Simulation summary

At the r2SCAN+rVV10 level, a 6L WS$_2$ stack with AbA BcB CaC BcB CaC BcB stacking (stacking order: bottom → top, anions: uppercase) (remark: not checked against measurements) shows a share of the valence band maximum on layer 6 from the bottom of 4 %, a conduction band minimum relative to the vacuum above (at 0.53 of the way from Γ to K) of -4.052 eV, a share of the conduction band minimum on layer 1 from the bottom of 13 %, a share of the conduction band minimum on layer 2 from the bottom of 23 %, a share of the conduction band minimum on layer 3 from the bottom of 22 % and a share of the conduction band minimum on layer 4 from the bottom of 26 %.
According to rev-vdW-DF2 with spin-orbit coupling, 6-layer MoS$_2$ with the layer registry AbA/BcB/CaC/BcB/CaC/AbA (stacking order: bottom → top, anions: uppercase) (remark: not checked against measurements) has a share of the valence band maximum on layer 6 from the bottom of 9 %, a conduction band minimum relative to the vacuum above (at 0.56 of the way from Γ to K) of -4.713 eV, a share of the conduction band minimum on layer 1 from the bottom of 16 %, a share of the conduction band minimum on layer 2 from the bottom of 26 %, a share of the conduction band minimum on layer 3 from the bottom of 22 % and a share of the conduction band minimum on layer 4 from the bottom of 24 %.